First-principles data

r2SCAN gives Fe4Al2C [I41/amd] a real relative permittivity (n² − k²) at 633 nm of 5.3 and an imaginary part of the dielectric function at 633 nm of 18.
r2SCAN predicts that CaLa2Al [P4/mmm] has a real relative permittivity (n² − k²) at 633 nm of -7.9 and an imaginary part of the dielectric function at 633 nm of 16.
r2SCAN gives HfCr4Al [F-43m] a real relative permittivity (n² − k²) at 633 nm of 6.0 and an imaginary part of the dielectric function at 633 nm of 24.
r2SCAN predicts that AuZnIn2 [Amm2] has a real relative permittivity (n² − k²) at 633 nm of -34 and an imaginary part of the dielectric function at 633 nm of 24.
r2SCAN gives MgAg2Zn2 [P4/mbm] a real relative permittivity (n² − k²) at 633 nm of -25 and an imaginary part of the dielectric function at 633 nm of 34.
r2SCAN predicts that La2Cu2In [Cmmm] has a real relative permittivity (n² − k²) at 633 nm of -2.6 and an imaginary part of the dielectric function at 633 nm of 15.
r²SCAN+rVV10 predicts that Sr2Pd3BiSb4 [P-4m2] has a real relative permittivity (n² − k²) at 633 nm of 4.1 and an imaginary part of the dielectric function at 633 nm of 17.
r²SCAN+rVV10 predicts that BaP5 [P2_1/m] has a real relative permittivity (n² − k²) at 633 nm of 9.2 and an imaginary part of the dielectric function at 633 nm of 3.6.
r2SCAN gives In8Bi [I4/mmm] a real relative permittivity (n² − k²) at 633 nm of -37 and an imaginary part of the dielectric function at 633 nm of 18.
r2SCAN predicts that Au5Sb3 [P4/mmm] has a real relative permittivity (n² − k²) at 633 nm of -25 and an imaginary part of the dielectric function at 633 nm of 20.
r2SCAN gives Pd12In3Sb [P4/mmm] a real relative permittivity (n² − k²) at 633 nm of -7.3 and an imaginary part of the dielectric function at 633 nm of 26.
r2SCAN predicts that Sc3NiIr2 [Cmmm] has a real relative permittivity (n² − k²) at 633 nm of -4.6 and an imaginary part of the dielectric function at 633 nm of 10.